Computed values

Compound	Symmetry	System	Method	Remark	Result
Bi1 I2 P1 S2	Pm	constrained to the BiPSe<sub>2</sub>I<sub>2</sub> lattice	r²SCAN+D3(BJ)	without LO-TO splitting	highest zone-center phonon 444 cm⁻¹
Ag1 Cs2 F4 Rb1	Immm	-	PBEsol0	doubtful: it includes the strain energy of another functional's geometry	energy of mixing from Cs3AgF4 and Rb3AgF4 in the Immm structure 17.48 meV/atom
Au2 Ca1 Se2	P-3m1	constrained to the CaAg<sub>2</sub>Se<sub>2</sub> lattice	MACE-MPA-0 (machine-learned potential)	without LO-TO splitting	highest zone-center phonon 150 cm⁻¹
HfTa2NbC4	Pmm2	-	PBEsol	-	density of states within about 0.2 eV of the Fermi level 0.324 states/eV per atom; shear modulus (Hill average) 224.5 GPa; Young's modulus (Hill average) 543.9 GPa; Poisson's ratio (Hill average) 0.211; longitudinal speed of sound in a polycrystal 6.981 km/s; transverse speed of sound in a polycrystal 4.224 km/s